amorphous In-Ga-Zn-O (In:Ga:Zn = 3:2:1), In atom (bonded to 6 O; 3.66 Å from the defect) at an O vacancy (charge 0; the missing O was bonded to 1 In, 2 Ga and 1 Zn; nearest metals Ga at 1.8 Å, In at 1.8 Å, Zn at 2.5 Å, Ga at 2.5 Å and Ga at 3.5 Å)
functional: r2SCAN
remark: such values missed their lab check, which had only other elements; a learned potential made the glass
quadrupole coupling C_Q of ¹¹⁵In: -116 MHz
field-gradient asymmetry η: 0.58

amorphous In-Ga mixed oxide with a molar In-to-Ga ratio of 2:1, In atom (neighbours O at 2.06, 2.11, 2.15, 2.37 and 2.57 Å; H at 1.85 Å; nearest metal Ga at 3.28 Å; 1.85 Å from the defect) at interstitial H (charge -1; as H on metal; nearest metals In at 1.9 Å, In at 1.9 Å, Ga at 2.6 Å, In at 3.2 Å and Ga at 3.3 Å)
functional: LAK on r²SCAN geometries
remark: such values missed their lab check, which had only other elements; a learned potential made the glass; usually not the lowest form at this charge; includes a lasting rearrangement of the glass
quadrupole coupling C_Q of ¹¹⁵In: 280 MHz
field-gradient asymmetry η: 0.71

amorphous In-Zn mixed oxide with a molar In-to-Zn ratio of 1:5, In atom (with a share of the trapped electrons; neighbours O at 2.03, 2.26, 2.27 and 2.37 Å; nearest metal Zn at 2.72 Å; 5.41 Å from the defect) at interstitial H (charge -1; as a hydroxyl; nearest metals Zn at 2.4 Å, Zn at 2.4 Å, Zn at 2.6 Å, Zn at 2.8 Å and In at 2.9 Å)
functional: HSE06 on r²SCAN geometries
remark: such values missed their lab check, which had only other elements; a learned potential made the glass; it may ionize in a larger cell; metals trap two of the electrons, and in HSE06 such forms are almost never as stable as charge +1
quadrupole coupling C_Q of ¹¹⁵In: -377 MHz
field-gradient asymmetry η: 0.32

amorphous In2O3, In atom (bonded to 5 O at 2.07 to 2.20 Å) (the higher in coupling of 2 such), defect-free, quenched sample 6
functional: LAK on r²SCAN geometries
remark: such values missed their lab check, which had only other elements; a learned potential made the glass
quadrupole coupling C_Q of ¹¹⁵In: -173 MHz

InGaZnO$_4$ (amorphous, low density, 4.75 g/cm³), In atom (bonded to 5 O; 2.63 Å from the defect) at an O vacancy (charge +2; the missing O was bonded to 1 In, 1 Ga and 2 Zn; nearest metals Zn at 1.9 Å, Ga at 2.2 Å, In at 2.6 Å, Zn at 2.7 Å and Zn at 3.0 Å)
functional: r2SCAN
remark: such values missed their lab check, which had only other elements; a learned potential made the glass; includes a lasting rearrangement of the glass
quadrupole coupling C_Q of ¹¹⁵In: 241 MHz
field-gradient asymmetry η: 0.32

amorphous In-Zn mixed oxide with a molar In-to-Zn ratio of 1:1, In atom (bonded to 5 O; 2.96 Å from the defect) at an O vacancy holding one H (charge +1; as H on metal; the missing O was bonded to 1 In and 3 Zn; nearest metals Zn at 2.0 Å, In at 2.2 Å, Zn at 2.3 Å, In at 3.0 Å and Zn at 3.1 Å)
functional: LAK on r²SCAN geometries
remark: such values missed their lab check, which had only other elements; a learned potential made the glass; includes a lasting rearrangement of the glass
quadrupole coupling C_Q of ¹¹⁵In: 244 MHz

amorphous In-Ga mixed oxide with a molar In-to-Ga ratio of 1:2, In atom (bonded to 6 O; 2.66 Å from the defect) at interstitial H (charge -1; as a hydroxyl; nearest metals Ga at 2.5 Å, In at 2.7 Å, Ga at 3.1 Å, In at 3.2 Å and Ga at 3.2 Å)
functional: r2SCAN
remark: such values missed their lab check, which had only other elements; a learned potential made the glass; the structure isn't a minimum in HSE06; metals trap two of the electrons, and in HSE06 such forms are almost never as stable as charge +1; includes a lasting rearrangement of the glass
quadrupole coupling C_Q of ¹¹⁵In: -194 MHz
field-gradient asymmetry η: 0.84

amorphous In-Zn mixed oxide with a molar In-to-Zn ratio of 1:2, In atom (bonded to 5 O; 2.45 Å from the defect) at an O vacancy holding one H (charge -1; as H on metal; the missing O was bonded to 3 In and 1 Zn; nearest metals In at 2.2 Å, In at 2.2 Å, Zn at 2.3 Å, In at 2.3 Å and In at 3.1 Å)
functional: HSE06 on r²SCAN geometries
remark: such values missed their lab check, which had only other elements; a learned potential made the glass; it may ionize in a larger cell; metals trap two of the electrons, and in HSE06 such forms are almost never as stable as charge +1
quadrupole coupling C_Q of ¹¹⁵In: 212 MHz

amorphous In-Ga mixed oxide with a molar In-to-Ga ratio of 1:1, In atom (bonded to 6 O at 2.04 to 2.39 Å), pristine, quenched model 7
functional: LAK on r²SCAN geometries
remark: such values missed their lab check, which had only other elements; a learned potential made the glass
quadrupole coupling C_Q of ¹¹⁵In: 259 MHz

amorphous In-Ga-Zn oxide (In:Ga:Zn = 2:1:3), In atom (bonded to 4 O; 3.95 Å from the defect) at an O vacancy (charge +2; the missing O was bonded to 3 In and 1 Ga; nearest metals In at 2.2 Å, In at 2.3 Å, In at 2.5 Å, Ga at 2.6 Å and Ga at 3.1 Å)
functional: r2SCAN
remark: such values missed their lab check, which had only other elements; a learned potential made the glass
quadrupole coupling C_Q of ¹¹⁵In: 273 MHz
field-gradient asymmetry η: 0.61

amorphous In-Ga-Zn-O (In:Ga:Zn = 2:1:2), In atom (bonded to 5 O at 2.06 to 2.23 Å), pristine, quenched model 5
functional: LAK on r²SCAN geometries
remark: such values missed their lab check, which had only other elements; a learned potential made the glass
quadrupole coupling C_Q of ¹¹⁵In: 271 MHz

amorphous In-Ga-Zn-O (In:Ga:Zn = 10:1:1), In atom (bonded to 6 O at 2.09 to 2.35 Å), pristine, quenched model 7
functional: r²SCAN with semicore states
remark: such values missed their lab check, which had only other elements; a learned potential made the glass
quadrupole coupling C_Q of ¹¹⁵In: 247 MHz

amorphous In-Zn mixed oxide with a molar In-to-Zn ratio of 2:1, In atom (bonded to 6 O at 2.16 to 2.33 Å), pristine, quenched model 3
functional: r²SCAN with semicore states
remark: such values missed their lab check, which had only other elements; a learned potential made the glass; the sign means little, as η is near 1
quadrupole coupling C_Q of ¹¹⁵In: 158 MHz

amorphous In-Ga-Zn-O (In:Ga:Zn = 4:1:1), In atom (bonded to 5 O at 2.03 to 2.36 Å), pristine, quenched model 6
functional: r²SCAN with semicore states
remark: such values missed their lab check, which had only other elements; a learned potential made the glass
quadrupole coupling C_Q of ¹¹⁵In: 282 MHz

amorphous In-Ga mixed oxide with a molar In-to-Ga ratio of 3:1, In atom (bonded to 5 O; to 6 O without the defect; 2.47 Å from the defect) at an O vacancy (charge 0; the missing O was bonded to 4 In; nearest metals In at 1.5 Å, In at 2.2 Å, In at 2.2 Å, In at 2.5 Å and In at 3.7 Å)
functional: LAK on r²SCAN geometries
remark: such values missed their lab check, which had only other elements; a learned potential made the glass
quadrupole coupling C_Q of ¹¹⁵In: 271 MHz

amorphous In-Zn mixed oxide with a molar In-to-Zn ratio of 5:1, In atom (bonded to 5 O; 3.98 Å from the defect) at an O vacancy holding one H (charge -1; as H on metal; the missing O was bonded to 3 In; nearest metals In at 1.7 Å, In at 2.0 Å, In at 2.3 Å, In at 2.9 Å and Zn at 3.4 Å)
functional: LAK on r²SCAN geometries
remark: such values missed their lab check, which had only other elements; a learned potential made the glass; the structure isn't a minimum in HSE06; it may ionize in a larger cell; metals trap two of the electrons, and in HSE06 such forms are almost never as stable as charge +1
quadrupole coupling C_Q of ¹¹⁵In: -133 MHz

amorphous In-Ga-Zn-O (In:Ga:Zn = 1:3:6), In atom (bonded to 5 O; 2.97 Å from the defect) at interstitial H (charge +1; as a hydroxyl; nearest metals Ga at 2.5 Å, Zn at 2.6 Å, In at 3.0 Å, Zn at 3.0 Å and Zn at 3.1 Å)
functional: LAK on r²SCAN geometries
remark: such values missed their lab check, which had only other elements; a learned potential made the glass
quadrupole coupling C_Q of ¹¹⁵In: 458 MHz

amorphous In-Ga-Zn-O (In:Ga:Zn = 2:3:1), In atom (with a share of the trapped electrons; neighbours O at 2.19, 2.20, 2.26, 2.28 and 2.44 Å; nearest metal Ga at 3.07 Å; 1.91 Å from the defect) at an O vacancy (charge 0; the missing O was bonded to 2 In and 2 Ga; nearest metals Ga at 1.7 Å, In at 1.9 Å, Ga at 2.6 Å, In at 2.7 Å and Ga at 3.6 Å)
functional: LAK on r²SCAN geometries
remark: such values missed their lab check, which had only other elements; a learned potential made the glass
quadrupole coupling C_Q of ¹¹⁵In: 146 MHz
field-gradient asymmetry η: 0.35

amorphous In-Ga-Zn-O (In:Ga:Zn = 2:1:1), In atom (bonded to 7 O; 3.69 Å from the defect) at an O vacancy (charge 0; the missing O was bonded to 1 In and 2 Ga; nearest metals Ga at 1.1 Å, Ga at 1.7 Å, In at 2.6 Å, In at 3.0 Å and Zn at 3.3 Å)
functional: HSE06 on r²SCAN geometries
remark: such values missed their lab check, which had only other elements; a learned potential made the glass
quadrupole coupling C_Q of ¹¹⁵In: 239 MHz

amorphous In-Ga-Zn oxide (In:Ga:Zn = 1:3:2), In atom (bonded to 6 O; 3.74 Å from the defect) at an O vacancy holding two H (charge +2; as one H on metal and a hydroxyl; the missing O was bonded to 2 Ga and 2 Zn; nearest metals Zn at 1.5 Å, Ga at 1.9 Å, Zn at 2.2 Å, Ga at 2.3 Å and Ga at 3.3 Å)
functional: r2SCAN
remark: such values missed their lab check, which had only other elements; a learned potential made the glass; the sign means little, as η is near 1
quadrupole coupling C_Q of ¹¹⁵In: -235 MHz
field-gradient asymmetry η: 0.96

amorphous In-Ga-Zn-O (In:Ga:Zn = 5:1:3), In atom (bonded to 5 O; to 4 O without the defect; 3.64 Å from the defect) at an O vacancy (charge 0; the missing O was bonded to 4 In; nearest metals In at 1.8 Å, In at 1.9 Å, In at 1.9 Å, In at 3.6 Å and In at 3.7 Å)
functional: LAK on r²SCAN geometries
remark: such values missed their lab check, which had only other elements; a learned potential made the glass; the sign means little, as η is near 1
quadrupole coupling C_Q of ¹¹⁵In: 198 MHz

amorphous In-Ga-Zn-O (In:Ga:Zn = 1:4:1), In atom (bonded to 5 O; 3.82 Å from the defect) at an O vacancy holding two H (charge 0; as two H on metals; the missing O was bonded to 1 In, 1 Ga and 2 Zn; nearest metals Zn at 1.9 Å, Zn at 2.0 Å, In at 2.2 Å, Ga at 2.3 Å and Ga at 3.6 Å)
functional: HSE06 on r²SCAN geometries
remark: such values missed their lab check, which had only other elements; a learned potential made the glass; includes a lasting rearrangement of the glass
quadrupole coupling C_Q of ¹¹⁵In: 124 MHz

amorphous In-Ga-Zn-O (In:Ga:Zn = 1:1:4), In atom (bonded to 5 O; 3.85 Å from the defect) at an O vacancy holding one H (charge -1; as H on metal; the missing O was bonded to 1 Ga and 2 Zn; nearest metals Zn at 1.4 Å, Ga at 1.8 Å, Zn at 2.0 Å, Zn at 3.4 Å and In at 3.6 Å)
functional: LAK on r²SCAN geometries
remark: such values missed their lab check, which had only other elements; a learned potential made the glass; it may ionize in a larger cell; metals trap two of the electrons, and in HSE06 such forms are almost never as stable as charge +1
quadrupole coupling C_Q of ¹¹⁵In: -185 MHz

amorphous In-Ga-Zn-O (In:Ga:Zn = 3:1:1), In atom (bonded to 6 O; 3.15 Å from the defect) at interstitial H (charge -1; as H on metal; nearest metals In at 1.8 Å, In at 1.9 Å, In at 3.1 Å, In at 3.3 Å and Ga at 3.4 Å)
functional: HSE06 on r²SCAN geometries
remark: such values missed their lab check, which had only other elements; a learned potential made the glass; usually not the lowest form at this charge
quadrupole coupling C_Q of ¹¹⁵In: -257 MHz